{"compound": "CoAsO4", "space_group": "Cmcm", "method": "r2SCAN+U", "volume [Å3/atom]": 11}
{"compound": "BaSn(SO4)2", "space_group": "I-4", "method": "DFT (PBE)", "density ρ [g/cm³]": 4.35, "decomposition energy ΔEd (compound minus competing phases) [meV per atom]": 66, "energy of cohesion [eV/atom]": 4.74}
{"compound": "Sc2O3", "space_group": "C2/m", "method": "DFT (PBE)", "density ρ [g/cm³]": 3.47, "decomposition energy ΔEd (compound minus competing phases) [meV per atom]": 122, "energy of cohesion [eV/atom]": 6.95, "lab value": "Sc2O3 (Ia-3): cohesive energy 7.07 eV per atom (heats of formation); Sc2O3 (body-centred cubic, Ia-3): density 3.864 g/cm³"}
{"compound": "BaSrPdTeO6", "space_group": "I-4", "method": "r2SCAN meta-GGA", "volume [Å3/atom]": 14}